BaEu2HfO6 (C2/m) | DFT (PBEsol) | f-electron excitation energy to the unoccupied bands in the Hubbard-I approximation 7.5 eV
EuHfO2(PO4) (Fmm2) | DFT (PBEsol) | f-electron excitation energy to the unoccupied bands in the Hubbard-I approximation 8.5 eV